{"compound": "Fe diffusion along the Σ5 (310)[001] symmetric tilt grain boundary in fcc Cu", "method": "DFT (PBEsol)", "remark": "the same calculation in r2SCAN missed its lab check", "migration energy of the Fe–vacancy pair on Cu sites along [001] [eV]": 0.66, "migration energy of the Fe–vacancy pair on Cu sites along [1-30] [eV]": 0.86, "iron interstitial or interstitialcy migration barrier in the [001] direction [eV]": 0.52, "iron interstitial or interstitialcy migration barrier in the [1-30] direction [eV]": 0.89}